Simulation summary

We ran RPBE on Mn6AgZnN2 (P4/mmm) and found that its mean density of states in a window of roughly ±0.2 eV centred on E_F is 0.747 states/eV per atom, its electron spin polarization in an energy window around E_F is -12.36 % and its maximum local spin moment is 3.059 μB.

We ran PET-OMAD-S (machine-learned potential) on Cs5LiS3 (P-62m) (external pressure of 2 GPa) and found that its cell volume per atom is 33.3 Å3/atom.

We ran GGA-PBE on MnCrP8 (C2) and found that its theoretical E_gap is 0.00 eV.

We ran GGA-PBEsol on Co2NBr (P-4m2) and found that its mean carrier speed at the Fermi energy is 1.463 10⁵ m/s, its Hill-averaged shear modulus G_H is 21.03 GPa, its VRH-averaged elastic modulus E is 58.91 GPa, its stiffness matrix element C11 is 172.5 GPa, its stiffness matrix element C12 is 39.79 GPa and its stiffness matrix element C13 is 68.66 GPa.

When hcp metallic silver is calculated with PBE+D3(BJ), the lowest zone-center optical phonon frequency (negative if imaginary) is 74.69 1/cm.

We ran GGA-PBEsol on BaCuPbO4 (I4mm) and found that its cell volume per atom is 13.7 Å3/atom.

When CoNiB (Fmmm) is calculated with GGA-PBEsol, the maximum first-shell B–neighbour separation r_max is 2.111 Å.

When In2AlGaSe6 (P1) (keeping the In2AlGaS6 lattice) is calculated with GGA-PBEsol, the m_h* (harmonic average over directions) is 0.276 m₀.

We ran PBE+D3(BJ) on TaTiS2Se2 (P3m1) and found that its cell volume per atom is 19.9 Å3/atom.

When SrCu2PbSe4 (Ama2) is calculated with r2SCAN+rVV10 (remark: doubtful: it includes the strain energy of another functional's geometry), the E_f is -0.75 eV/atom.

We ran revPBE on Si2CGe (P-4m2) and found that its cell volume per atom is 15.4 Å3/atom.

We ran revPBE on MgB2C2 (P-3m1) and found that its cell volume per atom is 7.6 Å3/atom.